First-principles data

formula, symmetry, case, theory, remark, result
"Y/V co-substituted Pca2₁ HfO₂ (Y on 3.12% of cation sites, V on 3.12% of cation sites)", -, "stress-free, one quasi-random Hf30YVO64 cell", HSE06, not checked against measurements, polycrystalline bulk modulus in the Hill approximation 190 GPa; G_VRH 103 GPa
non-crystalline In-Ga oxide of metal composition In:Ga = 2:1, -, "In atom (bonded to 5 O; 3.33 Å from the defect) at an O vacancy (charge +2; the missing O was bonded to 3 In; nearest metals In at 2.3 Å, In at 2.6 Å, Ga at 2.9 Å, In at 3.3 Å and Ga at 3.4 Å)", LAK on r2SCAN geometries, "such values missed their lab check, which had only other elements; a learned potential made the glass", C_Q(¹¹⁵In) 241 MHz
zinc-blende gallium phosphide, "F-43m, No. 216", "Nb_Ga, with the pure elements as reservoirs", rev-vdW-DF2 with HSE06 band edges, not checked against measurements, defect formation energy E^f for a mid-gap Fermi level 1.83 eV; stable charge state q at midgap E_F 0.00 e
an O vacancy near the interface of SiO2 on Si(001), -, "0.1 Å into the Si from interface 1, total charge 0, reaction: Si-Si + HF → Si-F + H-Si", HSE06 + transition-state theory with a kT/h prefactor, one path at one site in one model; not checked against measurements, log10(k_f/s⁻¹) with zero-point energy correction at 125 °C -5.4; log10(k_f/s⁻¹) with zero-point energy correction at 400 °C 2.3; base-10 logarithm of the reverse rate constant (s⁻¹) including zero-point energy at 125 °C -11.2; base-10 logarithm of the reverse rate constant (s⁻¹) including zero-point energy at 400 °C -1.1
polar orthorhombic (Pca21) ZrO2 with Ti on 12.5% of the cation sites, -, "(111) film at -2% biaxial strain, one quasi-random Zr28Ti4O64 cell, lowest unconstrained path found for polarization reversal in 32 formula units", LDA, not checked against measurements, "energy barrier to polarisation reversal, ΔE_b 16.6 meV per formula unit"
F transfer from adsorbed CH₃F to the Mo/Si-terminated tetragonal MoSi₂(110) surface to give CH₃* and F*, -, -, harmonic transition-state theory on r2SCAN+rVV10//rev-vdW-DF2, the same calculation in rev-vdW-DF2 missed its lab check on barriers, decadic logarithm of the forward rate coefficient in s⁻¹ at 200 °C 4.5; decadic logarithm of the forward rate coefficient in s⁻¹ at 300 °C 6.1; decadic logarithm of the forward rate coefficient in s⁻¹ at 400 °C 7.3; log10 of the reverse reaction rate per site in s⁻¹ at unit coverages and 300 °C -5.1; log10 of the probability of reaction per surface impingement from the gas at 300 °C -4.7
bond scission CH₃CH₂OH(a) → CH₂CH₂OH(a) + H(a) on Mo(110) with an ethylbenzene adlayer of 1.7 molecules/nm², -, "1.75 nm² cell, PhEt: ethylbenzene", optB88-vdW//rev-vdW-DF2, not checked against measurements; the search may have missed a lower arrangement of the layer, ΔE of reaction with adsorbates at infinite separation -0.39 eV
reaction CoCp(CO)2* → Co(CO)2* + (Cp)* on Co/Si-terminated CoSi(100) precovered with 1.9 (Cp) per nm², -, 1.56 nm² cell, harmonic transition-state theory on RPBE//rev-vdW-DF2, "the barrier may be far too high, as the path may not begin at the reactant's lowest pose; may be too fast, as any rise to the separated fragments isn't counted", log10 of the unblocked reaction probability per gas-surface encounter at 300 °C (no blocking by the layer) -12.9
hexagonal lanthanum oxide, -, "nearest-neighbor Si_La–V_La pair, charge -1, spin 1/2, about C1 symmetry, nucleus: Si with 4 O at 1.63 to 1.68 Å and 1 La at 3.25 Å, part of the defect, 3.85 Å from the atom with the most spin", PBEsol on HSE06 geometries, this charge is never the stable one, integrated spin magnetization in the atom's Voronoi volume 0.000 electrons
formation of [Si(O)(OH)(OSiH₃)₂]⁻ and SiH₃(OH) from [Si(O)(OSiH₃)₃]⁻ and H₂O in aqueous solution, -, "undissociated molecules at 1 mol/L in pure water, no explicit solvent", LC-ωPBE-D3(BJ)/SMD//B3LYP-D4, checked against only a few measurements, ΔG_rxn at 25 °C 11.1 kJ mol⁻¹
reaction Co(iPr-amd)2* → Co(iPr-amd)* + iPr-amd* on Si-terminated CoSi2(111), -, "iPr-amd: N,N'-diisopropylacetamidinate", harmonic transition-state theory on RPBE//rev-vdW-DF2, "may be bound too weakly, as this method favours another spin; the reactant is unbound in this method, so this means little", decadic logarithm of the forward rate coefficient in s⁻¹ at 200 °C 10.0; decadic logarithm of the forward rate coefficient in s⁻¹ at 300 °C 10.4; decadic logarithm of the forward rate coefficient in s⁻¹ at 400 °C 10.7
ruthenium monosilicide (RuSi), "Pm-3m, No. 221", "yttrium diffusion via vacancies, on Si's site, paired with a vacancy of Si, rich limits set by the pure elements or spontaneous vacancies, ignoring other compounds", optB86b-vdW on r2SCAN geometries, the same calculation in r2SCAN missed its lab check; diffusion in real samples may be far faster, "activation energy of diffusion with equilibrium vacancies, Ru-rich 2.39 eV; activation energy of diffusion with equilibrium vacancies, Si-rich 2.99 eV"
4H-silicon carbide, -, "Moᵢ, 4H polytype, charge +1, spin 1/2, about C3v symmetry, nucleus: Mo with 6 Si at 2.19 to 2.57 Å and 6 C at 2.19 to 2.31 Å, part of the defect and with the most spin", PBEsol on HSE06 geometries, -, integrated spin magnetization in the atom's Voronoi volume 0.508 electrons
[Cu(HO₂)(H₂O₂)(O₂)(H₂O)] in aqueous solution, -, "square planar, triplet, ligand bound by 2 O and 1 OH, protonated at O ×2 and coordinated O; ligand, in any protonation state: peroxide", ωB97M-V/SMD//B3LYP-D4 with 12 explicit outer waters, "a ligand is largely a radical, so the oxidation state is only formal; a species may have a lower form; a species often fell apart among outer waters", total IAO charge of the explicit outer hydration shell 0.08 e
β-Si3N4, P63/m, "Ge on Si's site next to Si on N's site, charge +2, spin 1/2, on the N site with 3 Si at a mean 1.74 Å, about Cs symmetry, nucleus: N with 3 Si at 1.74 to 1.75 Å, 2.74 Å from the atom with the most spin, mean of 2 alike", HSE06, -, isotropic part of the nitrogen-14 hyperfine tensor 13.8 MHz; ¹⁴N anisotropic hyperfine constant b (A∥ = a + 2b) 3.90 MHz; ¹⁴N NQCC -2.11 MHz; EFG asymmetry parameter η 0.10; integrated spin magnetization in the atom's Voronoi volume 0.070 electrons; integrated s spin density inside the atomic PAW sphere 0.005 electrons
CuCl(110), -, "reaction Cu* + Cl* + CH3OH(g) → Cu vacancy + Cu(OCH3)(g) + HCl(g) at a top Cu atom (originally bonded to 3 Cl), 1.60 nm² cell", HSE06-D3(BJ)//r2SCAN+rVV10, "r2SCAN+rVV10 missed its lab check on which materials etch; the whole slab distorted, so it may not be the real surface", "overall reaction energy, normalized per atom removed 4.40 eV"
indium phosphide (InP), "P6₃mc, No. 186", "wurtzite structure, in shear on (0001) along [1-100], other stresses relaxed", r²SCAN, -, deformation energy (21% strain in shear) 92.5 meV/atom; deformation energy (24.5% strain in shear) 122.1 meV/atom; deformation energy (28% strain in shear) 153.7 meV/atom; deformation energy (31.5% strain in shear) 186.5 meV/atom; deformation energy (35% strain in shear) 219.1 meV/atom; deformation energy (38.5% strain in shear) 247.1 meV/atom
non-crystalline In-Zn oxide of metal composition In:Zn = 5:1, -, "O atom (bonded to 3 In and 1 Zn; 2.65 Å from the defect) at an O vacancy with one H 2.8 Å away (charge -1; as H on metal; the missing O was bonded to 2 In and 1 Zn; the metals nearest to the vacant site are In at 1.8 Å, Zn at 1.9 Å, In at 2.5 Å, Zn at 2.7 Å and In at 3.6 Å)", r²SCAN, "such values missed their lab check; a learned potential made the glass; it may ionize in a larger cell; metals trap two of the electrons, and in HSE06 such forms are almost never as stable as charge +1", ¹⁷O C_Q 1.38 MHz; EFG asymmetry parameter η 0.28
association complex formed by Rh(CH₂CHCH₂)₃ and Zn(C₂H₅)₂ in the gas phase before they exchange ligands to yield Rh(CH₂CHCH₂)₂(C₂H₅) and Zn(CH₂CHCH₂)(C₂H₅), -, singlet, PBE0-D3(BJ)//ωB97X-D3(BJ), not checked against measurements, enthalpy relative to the separated reactants at 298 K -14.5 kJ mol⁻¹
(2×1) Si₀.₅Ge₀.₅(100) with one hydrogen atom chemisorbed on each atom of the surface dimers, -, "etch step (*Ge)(*Si)Ge(OH)2 + H2O(g) + H2O(g) → (*Si)Ge(OH)3 + *GeH + H2O(g) (H2O breaking the Ge-Ge back bond, with a second H2O as the proton's relay; once the site has reacted with 1 H2O), at the Ge that starts bonded to O at 1.79, O at 1.80, Si at 2.40 and Ge at 2.44 Å, whose 2.44 Å bond breaks, 1.22 nm² cell", rev-vdW-DF2//r2SCAN+rVV10, not checked against measurements; one random arrangement of the alloy, "ΔE_ads of the co-adsorbed reactant pair (negative if favorable) -1.03 eV; reaction energy from separated reactants to separated products 0.35 eV; reaction energy ΔE_r (free reactants to adsorbed products, desorption excluded) -0.10 eV; desorption energy E_des of the volatile product 0.45 eV"
InGaZnO₄ in the R3m structure with 25% Pb occupancy of the In positions (dopant density 3.1×10²¹ cm⁻³), -, "crystal with Ga and Zn in separate layers, periodic array of neutral dopants, at the undoped r2SCAN lattice, no spin-orbit coupling", TASK on r2SCAN geometries, not checked against measurements; its carriers are neither clearly free nor bound, computed mean energy of the minority-spin Pb s level in the gap (above the valence band edge) 2.21 eV; computed bottom of the minority-spin Pb s level in the gap (above the valence band edge) 1.40 eV; computed top of the minority-spin Pb s level in the gap (above the valence band edge) 2.49 eV; filling of the minority-spin Pb s level in the gap 18 %; share on Pb of the minority-spin Pb s level in the gap 38 %
In₂O₃ with an amorphous structure, -, "O atom (bonded to 3 In at 2.03 to 2.06 Å), defect-free, quenched sample 6", r²SCAN, such values missed their lab check; a learned potential made the glass, ¹⁷O C_Q 4.63 MHz; EFG asymmetry parameter η 0.12
amorphous MgSiO3, -, "reaction Si-O + HCl → Si-Cl + H-O of one molecule with one Si-O bond, at one 1.55 Å bond picked for a low transition state, with the attacked Si bonded to 4 O, and the leaving O to 1 Si and 1 Mg at an angle of 151° to the bond", PBE0-D3(BJ) on r2SCAN+rVV10 geometries, the same calculation in r2SCAN+rVV10 missed its lab check on reaction energies; a learned potential made the glass; other bonds change too; the search is unsure in glasses with a metal; the molecule falls apart with no barrier; the attacked bond doesn't fully break, product-state energy with the free molecule plus empty glass as the zero of energy (negative = more stable) 0.19 eV
c-[CCCH₂CH₂CCCH₂CH]* + O* → c-[CCCH₂CH₂CCCHCH]* + OH* on Ir(100), -, -, optB88-vdW//rev-vdW-DF2, not checked against measurements, ΔE of reaction with adsorbates at infinite separation -0.13 eV